- neutral F atom interacting with a neutral Fe atom in vacuum, lowest electronic state found, relative to the separated-atom limit: scalar-relativistic LDA (remark: not checked against measurements) interatomic potential energy U(r) at r = 1.5 Å -5.171 eV
- Ni3Sn-type MoRh3, relaxed using the r2SCAN functional: r²SCAN + Boltzmann transport with a constant mean free path (remark: this method missed its lab check) apparent carrier concentration from the magnitude of the mean Hall coefficient at 295 K 6.58 ×10²² cm⁻³, μ_Hall/ℓ (T = 295 K, MFP ℓ in nm) 1.06 cm2/V·s
- niobium arsenide (NbAs) (space group I41md), freestanding 0.59 nm (001) film, 4-atomic-layer slab, asymmetric termination, ordered O adsorption on the Nb-terminated top side at a coverage of 8.3 × 10¹⁴ atoms/cm²: RPBE on rescaled r²SCAN geometries (remark: not checked against measurements) oxygen adsorption energy ΔE_ads per adatom (referenced to ½ O2, negative if favorable, without zero-point correction) -3.81 eV
- dissociative ionization of gaseous SF5Cl into SF4Cl + F⁺ + 2 e⁻ by electron impact: PBE0-D3(BJ)//ωB97X-D3(BJ) (remark: not checked against measurements) thermochemical onset at 0 K 21.16 eV
- substrate-free film of 6 cation layers cut parallel to (10-10) from a wurtzite-type GaN crystal (P63mc), bare slab subjected to a biaxial strain of +2%: r²SCAN+rVV10 (remark: this method missed its lab check) Δd_1,2/d_bulk (cation layers counted from the surface, average of both surfaces) -2.1 %, Δd_2,3/d_bulk (cation layers counted from the surface, average of both surfaces) -1.3 %, Δd_3,4/d_bulk (cation layers counted from the surface, average of both surfaces) -0.5 %
- reaction MoH2(Cp)* → MoH2* + (Cp)* on Mo/N-terminated β-Mo2N(001): r²SCAN+rVV10//rev-vdW-DF2 (remark: the same calculation in rev-vdW-DF2 missed its lab check; no saddle, and the path may rise further) barrier along the proposed path, relative to the adsorbed reactant 1.39 eV
- amorphous indium gallium zinc oxide with an atomic ratio of In:Ga:Zn = 1:3:6, Ga atom (neighbours O at 1.83, 1.83 and 1.90 Å; nearest metal Zn at 2.79 Å; 1.55 Å from the defect) with the most spin in its sphere at an O vacancy (charge +1; the missing O was bonded to 1 Ga and 3 Zn; nearest metals Ga at 1.6 Å, Zn at 2.0 Å, Zn at 2.0 Å, Zn at 2.6 Å and Zn at 3.5 Å): DFT-r2SCAN (remark: a learned potential made the glass; this form is never the stable one in HSE06) local s spin magnetization inside the PAW sphere 0.086 electrons, l = 1 projected spin population in the atom's PAW augmentation sphere 0.112 electrons, d-orbital spin population in the atom's PAW sphere 0.008 electrons
- ZrO2 in the tetragonal P42/nmc phase with 6.25% titanium substitution on the cation sublattice, in-plane lattice fixed to the polar phase's (001) plane at +1% biaxial strain, most stable orientation of this phase, one Zr30Ti2O64 special quasirandom structure: r²SCAN+rVV10 (remark: the tetragonal cell is distorted, and is tetragonal only on average) average volume per cation 34.19 Å3, average in-plane normal stress, (σ_1 + σ_2)/2, tension positive 2.7 GPa
- a-In-Ga-O (cation ratio In:Ga = 1:5), In atom (bonded to 5 O; 3.99 Å from the defect) at an O vacancy (charge +2; the missing O was bonded to 4 Ga; nearest metals Ga at 2.2 Å, Ga at 2.2 Å, Ga at 2.5 Å, Ga at 2.7 Å and Ga at 3.5 Å): DFT-r2SCAN (remark: such values missed their lab check, which had only other elements; a learned potential made the glass) QCC C_Q for In-115 394 MHz, asymmetry parameter η of the electric field gradient tensor 0.70
- amorphous indium gallium zinc oxide with an atomic ratio of In:Ga:Zn = 5:1:6, O atom (bonded to 1 In, 1 Ga and 2 Zn at 1.88 to 2.15 Å), sample 2, generated by quenching, no defect introduced: HSE06 on r²SCAN geometries (remark: such values missed their lab check; a learned potential made the glass) nuclear quadrupole coupling constant C_Q of ¹⁷O 1.88 MHz
- N at the coincidence interface of Ru(0001) with two sheets of graphene, one solute atom per 0.82 nm², matched at 13:16 surface cells, rotated by 13.9°, graphene strained by -1% and -1%: r²SCAN+rVV10 (remark: the same calculation in r2SCAN missed its lab check; an idealized interface, with no sites tried inside the graphene; may not be fully relaxed) change in work of separation per solute atom (Rice-Wang model, solute left on the graphene surface, negative for embrittlement) 4.50 eV, change in the work of separation per area (solute on the graphene fracture surface) 0.88 J/m²
- atomic Mo adsorbed on Mo(110): r²SCAN+rVV10//rev-vdW-DF2 (remark: the same calculation in rev-vdW-DF2 missed its lab check) ΔE_f (reference: Mo(s)) 1.18 eV
- Σ51 [1-10](551) symmetrical tilt grain boundary in face-centered cubic rhodium: RPBE (remark: not checked against measurements) work of separation (W_sep) 3.07 J/m²
- W (space group Im-3m), Ti migration by the vacancy mechanism, on W's site, paired with a vacancy of W: PBEsol on r²SCAN geometries (remark: the same calculation in r2SCAN missed its lab check on differences between solutes) E_a for diffusion, equilibrium c_v 5.33 eV, diffusion activation energy at constant vacancy concentration 1.92 eV
- C (space group Fd-3m), coherent twin boundary on (111): LDA on r²SCAN geometries (remark: not checked against measurements) fault energy per unit area 108 mJ/m²
- magnesium oxide (MgO), point defect Ti_{Mg}, 1E20 defects/cc, defect charge +2, free-carrier scattering off: HSE06 (partly with r²SCAN force constants) + T-matrix and Boltzmann transport (remark: the same calculation in r2SCAN missed its lab check on dopants that give free carriers) mean phonon-defect scattering rate at 2 THz (mass perturbation only) 0.097 ns⁻¹, mean phonon-defect scattering rate at 3 THz (mass perturbation only) 0.62 ns⁻¹, mean phonon-defect scattering rate at 4 THz (mass perturbation only) 2.8 ns⁻¹, mean phonon-defect scattering rate at 6 THz (mass perturbation only) 54 ns⁻¹, mean phonon-defect scattering rate at 8 THz (mass perturbation only) 48 ns⁻¹, mean phonon-defect scattering rate at 12 THz (mass perturbation only) 15 ns⁻¹
- transition state of the gas-phase ligand exchange Mo(CH2CHCH2)Cp(CO)2 + Al(CH3)3 → Mo(CH2CHCH2)(CH3)(CO)2 + Al(CH3)2Cp, step 1 of 2 on the singlet surface: ωB97X-D3(BJ) scissile Mo–C bond distance 2.42 Å, MBO(Mo–C) for the bond broken during the reaction 1.11, scissile Al–C bond distance 2.00 Å, MBO(Al–C) for the bond broken during the reaction 0.89, r_Mo–C (bond formed during the reaction) 2.85 Å, MBO(Mo–C) for the bond formed during the reaction 0.23
- amorphous In-Zn oxide (In:Zn = 1:5), In atom (bonded to 4 O and 1 H; to 5 O without the defect; 2.10 Å from the defect) at an O vacancy holding one H (charge +1; as H on metal; the missing O was bonded to 3 In; nearest metals In at 2.1 Å, In at 2.2 Å, In at 2.9 Å, In at 3.5 Å and Zn at 3.6 Å): DFT-r2SCAN (remark: such values missed their lab check, which had only other elements; a learned potential made the glass) QCC C_Q for In-115 -418 MHz, asymmetry parameter η of the electric field gradient tensor 0.78
- monoclinic HfO2 (space group P21/c), point defect Se_{O}, charge 0, on the O site with 3 Hf at 2.04 to 2.14 Å, atom: Hf with 6 O at 2.03 to 2.26 Å and 1 Se at 2.65 Å, 2.6 Å from the defect: HSE06 ΔSCF on r²SCAN geometries (remark: such values missed their lab check, which had only other elements; the frozen core may make Hf's shifts 10 to 20% too large) ΔE_B(Hf 4f) relative to the perfect crystal -0.07 eV
- gas-phase DEA pathway from TaCl2(NH2) to the fragment anion NH2⁻ and its neutral counterpart TaCl2: CCSD(T)//ωB97X-D3(BJ) (remark: not checked against measurements; a ground state's spin is unsure) thermochemical onset at 0 K 3.67 eV
- H-covered Ge(001)-2×1, with its top layer of Si, band of the bend of H bonded to two Si (mixed with the bend of SiH bonded to two Ge; the higher in wavenumber of 2 such; one mode per cell) at the reacting site after the step H* + H* → H2(g) (with both atoms from the first of two neighbouring top atoms that aren't dimerised (SiH-H and SiH-H); each site atom also has an outer H), 2.6 nm² cell: rev-vdW-DF2 (remark: the product may have lower forms) harmonic wavenumber 738 cm⁻¹
- amorphous Si3N4, surface groups: 4.3 NH2/nm² + 4.3 NH/nm², reaction N-H* + Hf(MeCp)2Me(OMe) → N-Hf(MeCp)2Me* + MeOH (Hf(MeCp)2Me(OMe) = methoxo(methyl)bis(methylcyclopentadienyl)hafnium) at a full inhibitor layer of acetic acid (bound by AcOH + NH2* → C2H3O2* + NH3; 4.3 per nm²), 1.16 nm² supercell, gas pressure 10 Pa: transition-state theory on rev-vdW-DF2//r²SCAN+rVV10 (remark: not checked against measurements; a spectator ligand has slipped on or left its metal; its edge-sharing tetrahedra may be unusually reactive; one patch of a glass that a learned potential made; the slab has a lower form; with estimated vibrations) common logarithm of the net per-site reaction rate in s⁻¹ at 150 °C, competition from other reactions ignored -26.4, common logarithm of the net per-site reaction rate in s⁻¹ at 250 °C, competition from other reactions ignored -22.4, common logarithm of the net per-site reaction rate in s⁻¹ at 350 °C, competition from other reactions ignored -19.6
- gas-phase reaction [Au(triaz)]2 → 2 Au(triaz), triaz: 1,3-diisopropyltriazenido: a collision-limit estimate on ωB97M-V//PBE0-D3(BJ) (remark: not checked against measurements) log₁₀ of the upper-bound high-pressure-limit rate coefficient in s⁻¹ at 200 °C -27.0, log₁₀ of the upper-bound high-pressure-limit rate coefficient in s⁻¹ at 300 °C -18.5, log₁₀ of the upper-bound high-pressure-limit rate coefficient in s⁻¹ at 400 °C -12.6
- cubic ReO3 (space group Pm-3m): RPBE + Boltzmann transport with electron-phonon scattering (remark: the same calculation in r2SCAN missed its lab check on Hall coefficients for a constant mean free path) 295 K ordinary Hall coeff. (low field, − for electrons, + for holes) -2.81 ×10⁻¹⁰ m³/C, phonon-limited μ_H(295 K) 46 cm2/V·s
- sinoite (Si2N2O), C_{N}-C_{N} associate, charge +1, spin 1/2, about C1 symmetry, nucleus: O with 2 Si at 1.59 to 1.63 Å, 2.77 Å from the atom with the most spin: PBEsol on HSE06 geometries (remark: this charge is never the stable one) a_iso(¹⁷O) -20.6 MHz, oxygen-17 anisotropic hyperfine constant b, defined by A∥ = a + 2b -4.54 MHz, ¹⁷O C_Q -4.47 MHz, integrated spin magnetization in the atom's Voronoi volume 0.026 electrons
- Si in place of Hf at the 180° domain wall on (010) in polar orthorhombic (Pca21) Hf0.5Zr0.5O2, with the tetragonal pattern reversed and the polar layers in register, which is locally Pbca, cations ordered in planes that alternate along c, charge 0, defect at (0, 0, 0) of the non-polar parent's cell, one defect per 53 Å² of wall: HSE06 on r²SCAN+rVV10 geometries (remark: not checked against measurements) E_b to the domain wall (positive if attractive) 0.013 eV, defect energy offset between the two domains, magnitude 0.001 eV
- a-In-Zn-O (cation ratio In:Zn = 1:2), Zn atom (bonded to 5 O; 3.29 Å from the defect) at interstitial H (charge +1; as a hydroxyl; nearest metals Zn at 2.5 Å, Zn at 2.6 Å, In at 2.6 Å, In at 2.6 Å and Zn at 2.8 Å): LAK on r²SCAN geometries (remark: such values missed their lab check; a learned potential made the glass) ⁶⁷Zn quadrupole coupling constant (C_Q) -18.0 MHz
- gas-phase ion-pair formation e⁻ + SiMe3(NEt2) → SiMe2(NEt2)⁺ + CH3⁻ + e⁻: B2GP-PLYP-D3(BJ)//ωB97X-D3(BJ) (remark: not checked against measurements) thermochemical onset at 0 K 9.06 eV
- the reaction CH2CHCCH* → CHCHCCH* + H* on Ru(10-11): r²SCAN+rVV10//rev-vdW-DF2 (remark: the same calculation in rev-vdW-DF2 missed its lab check) activation barrier relative to the adsorbed reactant 0.26 eV, transition-state energy relative to the gas-phase reactant -4.39 eV
- titanium silicide (TiSi2) (space group Cmcm), point defect Ti_{i}: r²SCAN + transition-state theory with r²SCAN vibrations (remark: this method missed its lab check on diffusion in compounds; its lowest form is Ti on Si's site plus Si interstitial; a lower path may exist; uses lower magnetic states in which it wasn't relaxed) base-10 logarithm of the b-axis defect diffusivity in cm²/s at 300 °C -23.8
- pseudomorphic Ti on Ir(111), 1 monolayer: r²SCAN+rVV10 workfunction 4.43 eV, nearest-neighbor distance from the first layer to substrate Ir 2.69 Å, first-layer Bader charge per atom 0.55 e, abs(m_s) per atom in the topmost layer, Hirshfeld partitioning 1.28 μB, surface d-band center vs. E_F, top layer 1.33 eV
- corundum-type Ga2O3, point defect Mo_{Ga}, defects of charge +3, no scattering by free electrons or holes, mean over crystal directions: PBEsol (partly with r²SCAN force constants) + T-matrix and Boltzmann transport (remark: the same calculation in r2SCAN missed its lab check on dopants that give free carriers; the defect's scattering is probably a little low; the change in the bonds probably reaches beyond the atoms calculated) critical defect density n_c for a 10% loss of lattice thermal conductivity (LTC) at 300 K 4.4e+19 per cm³, critical defect density n_c for a 50% loss of lattice thermal conductivity (LTC) at 300 K 7.6e+20 per cm³